DFT results

Task: estimate the vdW-DF3-opt2 result for Ag₆BiAsO₈ [R3, no. 146] (remark: doubtful: it includes the strain energy of another functional's geometry).
Answer: energy of mixing ΔE_mix (reference states: Ag₃AsO₄ and Ag₃BiO₄, both in space group R3c) 52.34 meV/atom